r²SCAN gives an O atom (bonded to 3 In at 1.99 to 2.15 Å) in amorphous InGaZnO4 (cooled at 3 K/ps) (defect-free, quenched sample 8) (remark: such values missed their lab check; a learned potential made the glass) a C_Q(¹⁷O) of 4.74 MHz and an EFG tensor asymmetry of 0.75.